Simulation summary

Compound & Case & Theory & Remark & Solute segregation energy, referenced to a substitutional site in bulk Mo (negative values favour segregation) [eV] \\
\hline
Nb at the [1-10] Σ19 (116) symmetric tilt grain boundary in bcc Mo & replacing molybdenum 0.9 Å from the grain-boundary plane, one solute atom for every 0.61 nm² & r2SCAN & this method missed its lab check & -0.16 \\